Calculated properties

ωB97X-D3(BJ) gives an intermediate of the gas-phase ligand exchange Ir(acac)(CO)2 + SiCl4 → IrCl(CO)2 + SiCl3OC(CH3)(CHC(CH3)(O)) (singlet, with both the old and the new bonds; acac: acetylacetonate) a Ir-O distance (bond that the reaction breaks) of 2.14 Å, a Ir-O Mayer bond order (bond that the reaction breaks) of 0.24, a Si-Cl distance (bond that the reaction breaks) of 2.35 Å, a Si-Cl Mayer bond order (bond that the reaction breaks) of 0.64, a Ir-Cl distance (bond that the reaction forms) of 2.36 Å and a Ir-Cl Mayer bond order (bond that the reaction forms) of 0.55. ωB97X-D3(BJ) gives the transition state of the gas-phase silylation Ir(acac)(CO)2 + SiH4 → Ir(SiH3)(CO)2 + Hacac (singlet path, step 1 of 2; Hacac: acetylacetone (enol), acac: acetylacetonate) a Ir-O distance (bond that the reaction breaks) of 2.06 Å, a Ir-O Mayer bond order (bond that the reaction breaks) of 0.77, a H-Si distance (bond that the reaction breaks) of 1.60 Å, a H-Si Mayer bond order (bond that the reaction breaks) of 0.70, a Ir-Si distance (bond that the reaction forms) of 2.58 Å and a Ir-Si Mayer bond order (bond that the reaction forms) of 0.45. ωB97X-D3(BJ) predicts that gaseous Ir(hfac)⁻ (doublet, anion of: (hexafluoroacetylacetonato)iridium) has a Ir-O distance (center to ligand) of 1.990 Å and a O-Ir-O angle of 109 degrees. ωB97X-D3(BJ) gives gaseous IrOF3 (name: trifluorooxoiridium) a Ir-O distance of 1.631 Å, a shortest Ir-F distance (center to ligand) of 1.838 Å, a longest Ir-F distance (center to ligand) of 1.870 Å, a smallest F-Ir-F angle of 82 degrees, a largest F-Ir-F angle of 152 degrees and a smallest F-Ir-O angle of 103 degrees. ωB97X-D3(BJ) predicts that gaseous Ir(OAc)2 (name: bis(acetato)iridium) has a Ir-O distance (center to ligand) of 2.051 Å, a smallest O-Ir-O angle of 63 degrees and a largest O-Ir-O angle of 180 degrees. ωB97X-D3(BJ) gives the transition state of the gas-phase ligand exchange Ir(acac)(CO)2 + SiH(CH3)3 → IrH(CO)2 + Si(CH3)3(OC(CH3)(CHC(CH3)(O))) (singlet path, step 1 of 2; acac: acetylacetonate) a Ir-O distance (bond that the reaction breaks) of 2.07 Å, a Ir-O Mayer bond order (bond that the reaction breaks) of 0.68, a Si-H distance (bond that the reaction breaks) of 1.64 Å, a Si-H Mayer bond order (bond that the reaction breaks) of 0.63, a Ir-H distance (bond that the reaction forms) of 1.71 Å and a Ir-H Mayer bond order (bond that the reaction forms) of 0.35. ωB97X-D3(BJ) gives gaseous Ir(acac)(cod)⁺ (doublet, cation of: (acetylacetonato)(1,5-cyclooctadiene)iridium) a Ir-O distance (center to ligand) of 2.009 Å, a shortest Ir-C distance (center to ligand) of 2.140 Å, a longest Ir-C distance (center to ligand) of 2.145 Å, a O-Ir-O angle of 91 degrees and a O-Ir-cod angle of 135 degrees. ωB97X-D3(BJ) gives the transition state of the gas-phase silylation Ir(acac)(CO)2 + SiH2Cl2 → Ir(SiHCl2)(CO)2 + Hacac (singlet path, step 1 of 2; Hacac: acetylacetone (enol), acac: acetylacetonate) a Ir-O distance (bond that the reaction breaks) of 2.05 Å, a Ir-O Mayer bond order (bond that the reaction breaks) of 0.81, a H-Si distance (bond that the reaction breaks) of 1.56 Å, a H-Si Mayer bond order (bond that the reaction breaks) of 0.74, a Ir-Si distance (bond that the reaction forms) of 2.53 Å and a Ir-Si Mayer bond order (bond that the reaction forms) of 0.48.